DFT results

intermetallic NbMoPt₄ (No. 47); DFT-PBEsol; elastic Debye temperature 378.6 K
SrSnSO₆ (No. 149); vdW-DF2; elastic Debye temperature 448.5 K
InZnRhO4 (Imma); MACE-MPA-0 (machine-learned potential); elastic Debye temperature 393.2 K
Ca₃Se₂Te (No. 164); DFT-r2SCAN; elastic Debye temperature 308.1 K
HfTiS₄ (hafnium titanium sulfide) (No. 74); PET-OMAD-S (machine-learned potential); elastic Debye temperature 296.4 K
InGa₂As₃ (indium gallium arsenide) (No. 44); PET-OMAD-S (machine-learned potential); elastic Debye temperature 270.3 K
Hf₂WSb (hafnium tungsten antimonide) (No. 123); DFT-PBEsol; elastic Debye temperature 264.7 K
Au2CuAl (P4/mmm); DFT (LDA); elastic Debye temperature 210.7 K
CaBi₂ZrO₆ (calcium bismuth zirconium oxide) (No. 148); SG4; elastic Debye temperature 349.0 K
Mg₂HgZnSe₄ (magnesium mercury zinc selenide) (No. 25); DFT (LDA); elastic Debye temperature 211.7 K
intermetallic Ta₂FeCoCu₄ (No. 65); DFT-PBEsol; elastic Debye temperature 295.8 K
MgHg₂S₃ (magnesium mercury sulfide) (No. 71); DFT-PBEsol; elastic Debye temperature 217.2 K